Simulation summary

| Formula | Symmetry | Case | Method | Remark | Result |
|---|---|---|---|---|---|
| amorphous In-Ga-Zn-O (In:Ga:Zn = 1:3:6) | - | O atom (bonded to 2 Ga and 1 Zn; 2.94 Å from the defect) at an O vacancy with one H 2.3 Å away (charge -1; as H on metal; the missing O was bonded to 1 Ga and 3 Zn; the metals nearest to the vacant site are Ga at 1.5 Å, Zn at 1.7 Å, Zn at 1.7 Å, Zn at 2.6 Å and In at 3.4 Å) | LAK on r2SCAN geometries | such values missed their lab check; a learned potential made the glass; metals trap two of the electrons, and in HSE06 such forms are almost never as stable as charge +1 | C_Q(¹⁷O) 4.18 MHz |
| I adatom on the Ru(0001) surface with an initial O areal density of 9.8 nm⁻² | - | A = 1.02 nm² | optB88-vdW//rev-vdW-DF2 | the same calculation in rev-vdW-DF2 missed its lab check on clean surfaces | E_ads (negative if bound) -2.86 eV; adsorption energy difference from the bare surface (positive if weaker) 0.75 eV |
| polar orthorhombic hafnium(IV) oxide | Pca21, no. 29 | Si-for-Hf substitution paired with a Si-for-Hf substitution, charge -2, C1 symmetry, local vibrational mode: the 4th highest of 7 | DFT-r2SCAN | its lab check passed, but had no case like this | Δω_harm (²⁸Si → ³⁰Si, both defect Si atoms) -8.2 cm-1 |
| the transition state for diffusion of S into the Si-terminated tetragonal WSi2(112) surface | - | 1.2 S atoms/nm², between its most stable site up to 2.15 Å deep and that 2.15 to 4.3 Å deep | rev-vdW-DF2 | the saddle leads to a state with a displaced host atom | frequency ν of the softer of the two S vibrations perpendicular to the diffusion path, host held fixed 404 cm-1; frequency ν of the stiffer of the two S vibrations perpendicular to the diffusion path, host held fixed 548 cm-1 |
| hydroxylated β-Ga2O3(010) surface with 5.8 terminal and 5.8 bridging OH groups per nm² | - | O atom (bonded to C, and to Ga of the surface; accepting an H bond from O) of intact adsorbed HCOOH, surface coverage 0.73 nm⁻² | r2SCAN+rVV10 | partly dissociated, with a bond stretched by over 18%; at best metastable, as a reacted form is lower | d_O-C 1.25 angstrom; interatomic distance of the O-Ga bond (adsorbate to substrate) 2.12 angstrom; H···A distance as acceptor A in O–H···A 1.92 angstrom; perpendicular height above the outermost heavy atom of the adsorbate-free substrate -0.4 angstrom |
| Ru2Al3 | I4/mmm, no. 139 | vacancy-mediated migration of Mo, substitutional on the Al site, paired with V_Al | DFT-r2SCAN | not checked against measurements | binding energy of the solute–vacancy pair (positive values mean binding) 0.23 eV |
| Ge vacancy near the interface of pseudomorphic Si on Si0.75Ge0.25(001) | - | 7.5 angstroms inside the Si0.75Ge0.25 from interface 1, at a site with 2 Ge and 2 Si bonds | TASK | one site in one model; includes a wider rearrangement of the stack; the same calculation in HSE06 missed its lab check | effective U for charge state +1 0.18 eV; effective U for charge state 0 0.43 eV |
| rutile titanium(IV) oxide | P42/mnm, no. 136 | Rh-for-Ti substitution, charge -1, atom: O with 2 Ti at 1.92 Å and 1 Rh at 2.00 Å, 2.0 Å from the defect | HSE06 ΔSCF on r2SCAN geometries | such values missed their lab check | ΔE_B(O 1s) relative to the perfect crystal 0.12 eV |
| reaction NiO(tmeda)* → Ni(tmeda)* + O* on Ni(111) | - | tmeda: tetramethylethylenediamine | harmonic transition-state theory on r2SCAN+rVV10//rev-vdW-DF2 | the same calculation in rev-vdW-DF2 missed its lab check on barriers; the saddle has no imaginary mode on a rigid slab | log₁₀ of the forward rate constant k_f (s⁻¹) at 200 °C 12.7; log₁₀ of the forward rate constant k_f (s⁻¹) at 300 °C 12.9; log₁₀ of the forward rate constant k_f (s⁻¹) at 400 °C 13.1; log₁₀(k_−1/s⁻¹), reverse step, per site with θ = 1 for each reacting adsorbate, T = 300 °C 13.1 |
| polar orthorhombic (Pca21) Hf0.5Zr0.5O2 with Ag on 6.25% of the cation sites and compensating vacancies on 4.69% of the O sites | - | σ = 0, Hf15Zr15Ag2O61 SQS (one configuration), monodomain, direction 1 = longest axis, direction 3 = +P defined from the fluorite structure | DFT (LDA) | not checked against measurements | elastic stiffness constant C11 319 GPa; elastic stiffness constant C22 363 GPa; elastic stiffness constant C33 374 GPa; elastic stiffness constant C23 128 GPa; elastic stiffness constant C13 119 GPa; elastic stiffness constant C12 140 GPa |
| MgZnO2 (Pmc21) with 6.25% of the Zn sites occupied by Ce (1.3×10²¹ cm⁻³) | - | ordered alloy, periodically repeated neutral dopants, lattice constants fixed at the undoped r2SCAN values, no SOC | DFT-r2SCAN | not checked against measurements; dopant states pin the Fermi level, so the carrier count is an estimate | band center of the majority-spin Ce d impurity band in the conduction band relative to E_VBM 6.18 eV; low-energy edge of the majority-spin cerium d level in the conduction band, referenced to the valence band top 6.03 eV; top of the spin-majority Ce d-derived band in the CB, measured from the VBM 6.52 eV; filling of the majority-spin cerium d level in the conduction band 0.0 %; percentage of the majority-spin Ce d level in the conduction band residing on Ce 50 % |
| Q³ α-cristobalite SiO2(101) surface (4.9 SiOH nm⁻²) | - | band of the Si-O stretch of OH bonded to Si (mixed with the bend of OH bonded to Si; motion of the slab's own bonds; 9 modes per cell) at the reacting site before the step O-SiMe3* + AlCl3 → O-AlCl2* + SiMe3Cl (earlier: SiMe3(NMe2) binds at O-H and loses NMe2 as HNMe2), simulation cell of 1.6 nm² | DFT-PBEsol | - | average interatomic distance in the bonds that stretch 1.642 angstrom |